According to r2SCAN+rVV10, an α-In₂Se₃-structured Al₂Se₃ single layer (initialized polar with the tetrahedrally coordinated metal underneath the octahedrally coordinated one, then relaxed) (remark: not checked against measurements) has a thickness t between the top and bottom planes of atoms of 6.21 Å, a z of the middle anion minus the mean metal z of 0.357 Å, an out-of-plane 2D polarization (positive upward) of -17.25 pC/m and a V(top vacuum) − V(bottom vacuum) of -1.948 V.